First-principles data

The (1 0 0) facet of tetragonal Bi1 Cs1 Sr1 (P4/nmm) (11.4 Å slab) was studied in LDA, where its ionization energy equals 3.08 eV.
The (11-20) facet of trigonal Al4 As1 Sb3 (P3m1) (10.6 Å slab) was studied in r²SCAN, where its ionization energy equals 5.24 eV.
Within optB88-vdW, the (11-20) facet of trigonal Al1 N2 W1 (P3m1) (6.0 Å slab) is found to have an ionization energy of 4.14 eV.
Within HSE06, the (0 1 0) facet of monoclinic Cd1 S2 Te3 Zn4 (Cm) (8.3 Å slab) is found to have an ionization energy of 6.10 eV.
Within PBEsol, the (10-10) surface of KRhTe2 (P-3m1) (10.6 Å film) is found to have an ionization energy of 3.88 eV.
An ultrathin sheet of monoclinic Br6 Na1 Ta1 (C2/m) (1L) was studied in vdW-DF-cx, where its ionization energy equals 6.82 eV.
The (0 1 0) facet of orthorhombic Ga1 In2 P2 Sb1 (Imm2) (18.8 Å slab) was studied in r2SCAN+D3(BJ), where its ionization energy equals 4.76 eV.
The (1 0 0) facet of monoclinic B2 Ba2 O6 Sr1 (C2/m) (8.5 Å slab) was studied in WC, where its ionization energy equals 3.94 eV.